{"compound": "tetragonal VMo₂ intermetallic", "space_group": "No. 139", "system": "(001) facet, 9.2 Å film", "method": "DFT (r2SCAN)", "WF [eV]": 4.0}
{"compound": "trigonal Ta₃W₄Mo₂ intermetallic", "space_group": "No. 164", "system": "(101̄0) facet, 7.8 Å film", "method": "WC", "WF [eV]": 4.2}